Simulation summary

- Cr<sub>2</sub>ZrSiC<sub>4</sub> (P3m1): MACE-MPA-0 (machine-learned potential) (remark: without LO-TO splitting) highest zone-center phonon frequency 662 cm⁻¹